Calculated properties

reaction HCl + SiF(OH)2(OSiH3) → SiH3(OH) + SiFCl(OH)2 in aqueous solution, 1 mol dm⁻³ in pure water, undissociated forms, no explicit solvent; ωB97M-V/C-PCM//B3LYP-D4 (remark: checked against only a few measurements); reaction free energy at 25 °C 27.0 kJ mol⁻¹
reaction SiF2(NHSiH3)2 + H2O → SiH3(NH2) + SiF2(OH)(NHSiH3) in aqueous solution, 1 mol dm⁻³ in pure water, undissociated forms, no explicit solvent; ωB97M-V/SMD//B3LYP-D4 (remark: checked against only a few measurements); reaction free energy at 25 °C -32.8 kJ mol⁻¹; reaction electronic energy -14.2 kJ mol⁻¹